1. a-InGaZnO4 (cooling rate 270 K/ps), O atom (bonded to 1 In, 1 Ga and 2 Zn; to 1 In, 1 Ga and 1 Zn without the defect; 3.53 Å from the defect) at interstitial H (charge -1; as a hydroxyl; nearest metals Zn at 2.5 Å, Ga at 2.8 Å, In at 2.9 Å, Zn at 3.0 Å and Ga at 3.1 Å): LAK on r2SCAN geometries (remark: such values missed their lab check; a learned potential made the glass; metals trap two of the electrons, and in HSE06 such forms are almost never as stable as charge +1; includes a lasting rearrangement of the glass) ¹⁷O QCC (C_Q) 3.19 MHz
2. amorphous ternary oxide containing indium and zinc in a mole ratio of 5 to 1, O atom (bonded to 2 In and 2 Zn; 3.46 Å from the defect) at interstitial H (charge +1; as a hydroxyl; nearest metals In at 2.6 Å, In at 2.7 Å, In at 2.7 Å, In at 2.8 Å and In at 3.0 Å): HSE06 on r2SCAN geometries (remark: such values missed their lab check; a learned potential made the glass) ¹⁷O QCC (C_Q) -2.71 MHz
3. amorphous mixed oxide of indium, gallium and zinc in the atomic proportions 2:1:1, O atom (bonded to 1 In, 1 Ga and 1 Zn; 3.61 Å from the defect) at an O vacancy (charge +2; the missing O was bonded to 3 In and 1 Zn; nearest metals In at 2.2 Å, In at 2.2 Å, In at 2.4 Å, Zn at 2.9 Å and In at 3.6 Å): r²SCAN (remark: such values missed their lab check; a learned potential made the glass; includes a lasting rearrangement of the glass) ¹⁷O QCC (C_Q) 4.60 MHz, quadrupolar asymmetry parameter ηQ 0.55
4. amorphous In-Ga-Zn oxide (In:Ga:Zn = 1:1:2), O atom (bonded to 1 Ga and 2 Zn; 2.82 Å from the defect) at an O vacancy (charge +2; the missing O was bonded to 2 Ga and 1 Zn; nearest metals Zn at 1.9 Å, Ga at 2.2 Å, Zn at 2.5 Å, Zn at 2.6 Å and Ga at 2.9 Å): r²SCAN (remark: such values missed their lab check; a learned potential made the glass; includes a lasting rearrangement of the glass; the sign means little, as η is near 1) ¹⁷O QCC (C_Q) -5.65 MHz, quadrupolar asymmetry parameter ηQ 0.92
5. amorphous In2O3, O atom (bonded to 4 In; 3.28 Å from the defect) at an O vacancy (charge 0; the missing O was bonded to 4 In; nearest metals In at 1.6 Å, In at 1.8 Å, In at 2.2 Å, In at 2.5 Å and In at 3.6 Å): HSE06 on r2SCAN geometries (remark: such values missed their lab check; a learned potential made the glass) ¹⁷O QCC (C_Q) 3.61 MHz
6. amorphous In-Ga-Zn oxide (In:Ga:Zn = 10:1:1), O atom (bonded to 4 In at 2.14 to 2.28 Å), defect-free, quenched sample 3: HSE06 on r2SCAN geometries (remark: such values missed their lab check; a learned potential made the glass) ¹⁷O QCC (C_Q) 1.30 MHz
7. amorphous ternary oxide containing indium and gallium in a mole ratio of 1 to 1, O atom (bonded to 3 In and 1 Ga; 3.23 Å from the defect) at an O vacancy (charge +2; the missing O was bonded to 1 In and 2 Ga; nearest metals In at 2.1 Å, Ga at 2.2 Å, Ga at 2.3 Å, Ga at 2.7 Å and Ga at 3.2 Å): LAK on r2SCAN geometries (remark: such values missed their lab check; a learned potential made the glass; includes a lasting rearrangement of the glass; the sign means little, as η is near 1) ¹⁷O QCC (C_Q) 1.98 MHz
8. amorphous mixed oxide of indium, gallium and zinc in the atomic proportions 1:3:2, O atom (bonded to 1 In, 1 Ga and 2 Zn; to 2 Ga and 1 Zn without the defect; 3.49 Å from the defect) at an O vacancy holding one H (charge -1; as H on metal; the missing O was bonded to 1 In, 1 Ga and 1 Zn; nearest metals Zn at 1.8 Å, In at 2.3 Å, Ga at 2.8 Å, Zn at 3.2 Å and Ga at 3.5 Å): r²SCAN (remark: such values missed their lab check; a learned potential made the glass; metals trap two of the electrons, and in HSE06 such forms are almost never as stable as charge +1; includes a lasting rearrangement of the glass; the sign means little, as η is near 1) ¹⁷O QCC (C_Q) 3.22 MHz, quadrupolar asymmetry parameter ηQ 0.95
9. amorphous Ga-Zn oxide (Ga:Zn = 1:5), O atom (bonded to 1 Ga and 2 Zn; 2.83 Å from the defect) at an O vacancy holding one H (charge +1; as H on metal; the missing O was bonded to 1 Ga and 3 Zn; nearest metals Zn at 1.5 Å, Zn at 2.1 Å, Zn at 2.1 Å, Ga at 2.4 Å and Zn at 3.4 Å): LAK on r2SCAN geometries (remark: such values missed their lab check; a learned potential made the glass) ¹⁷O QCC (C_Q) 3.59 MHz
10. amorphous mixed oxide of indium, gallium and zinc in the atomic proportions 1:3:6, O atom (bonded to 1 In, 1 Ga and 1 Zn; 2.86 Å from the defect) at an O vacancy holding one H (charge -1; as H on metal; the missing O was bonded to 1 Ga and 3 Zn; nearest metals Ga at 1.7 Å, Zn at 2.0 Å, Zn at 2.7 Å, Zn at 3.1 Å and Zn at 3.2 Å): LAK on r2SCAN geometries (remark: such values missed their lab check; a learned potential made the glass; it may ionize in a larger cell; metals trap two of the electrons, and in HSE06 such forms are almost never as stable as charge +1) ¹⁷O QCC (C_Q) 5.05 MHz
11. amorphous mixed oxide of indium, gallium and zinc in the atomic proportions 2:3:1, O atom (bonded to 2 In and 2 Ga; 2.73 Å from the defect) at interstitial H (charge -1; as H on metal; nearest metals In at 1.8 Å, In at 2.1 Å, Ga at 2.9 Å, In at 3.0 Å and Ga at 3.4 Å): HSE06 on r2SCAN geometries (remark: such values missed their lab check; a learned potential made the glass; usually not the lowest form at this charge) ¹⁷O QCC (C_Q) -2.88 MHz
12. amorphous ternary oxide containing indium and zinc in a mole ratio of 1 to 3, O atom (bonded to 2 In and 2 Zn at 2.01 to 2.16 Å), sample 3, generated by quenching, no defect introduced: HSE06 on r2SCAN geometries (remark: such values missed their lab check; a learned potential made the glass) ¹⁷O QCC (C_Q) -2.28 MHz
13. amorphous mixed oxide of indium, gallium and zinc in the atomic proportions 5:1:6, O atom (bonded to 1 In, 1 Ga and 2 Zn; 2.81 Å from the defect) at interstitial H (charge -1; as H on metal; nearest metals Zn at 1.6 Å, Zn at 1.7 Å, In at 2.7 Å, In at 3.4 Å and Ga at 3.6 Å): LAK on r2SCAN geometries (remark: such values missed their lab check; a learned potential made the glass; usually not the lowest form at this charge; includes a lasting rearrangement of the glass) ¹⁷O QCC (C_Q) 1.65 MHz